First-principles data

r2SCAN meta-GGA gives ZrHfCN [P4/mmm] a density of 10.00 g/cm³, an energy above competing phases of 0 meV/atom, a cohesive energy of 7.66 eV/atom and a states at Fermi level of 0.22 per eV per atom. r2SCAN meta-GGA gives Cu3Sc2AlO6 [R-3c] a density of 4.76 g/cm³, an energy above competing phases of 39 meV/atom and a cohesive energy of 5.82 eV/atom. r2SCAN meta-GGA predicts that RuSiAsP [Pnma] has a density of 5.96 g/cm³ and a cohesive energy of 4.63 eV/atom. DFT (PBEsol) predicts that VNb₂C₃ [P4/nmm] has a density of 7.29 g/cm³, an energy above competing phases of 85 meV/atom and a states at Fermi level of 0.44 per eV per atom. r2SCAN+rVV10 gives Li2Ba2AgAsTe2 [P63mc] a density of 5.16 g/cm³, an energy above competing phases of 41 meV/atom and a cohesive energy of 3.66 eV/atom. r2SCAN+rVV10 predicts that Al₅Hf₂₀NaTe₁₀ [P4/m] has a density of 9.49 g/cm³, an energy above competing phases of 75 meV/atom, a cohesive energy of 5.54 eV/atom and a states at Fermi level of 0.23 per eV per atom. r2SCAN meta-GGA gives MnY₃Si₅ [P-62m] a density of 4.46 g/cm³, an energy above competing phases of 46 meV/atom, a cohesive energy of 4.99 eV/atom and a states at Fermi level of 0.26 per eV per atom. r2SCAN meta-GGA gives BeLa₇Ca₁₆Sb₈O₄₈ [P1] a density of 5.05 g/cm³, an energy above competing phases of 85 meV/atom, a cohesive energy of 5.55 eV/atom and a states at Fermi level of 0.17 per eV per atom. r2SCAN+rVV10 gives CuYBaTe₂Se [Cmcm] a density of 6.02 g/cm³, an energy above competing phases of -1 meV/atom and a cohesive energy of 4.68 eV/atom. r2SCAN+D4 predicts that Bi4Ge2Te5 [R-3m] has a density of 7.63 g/cm³, an energy above competing phases of 87 meV/atom and a states at Fermi level of 0.02 per eV per atom. Experiment gives TaSe2 (P63/mmc) a density of 8.669 g/cm³ (2H). r2SCAN+D4 predicts that 2H-tantalum diselenide [P6₃/mmc] has a density of 8.29 g/cm³, an energy above competing phases of -72 meV/atom and a states at Fermi level of 0.44 per eV per atom. r2SCAN meta-GGA predicts that IrBa₄O₇ [P-1] has a density of 6.50 g/cm³ and a cohesive energy of 5.24 eV/atom.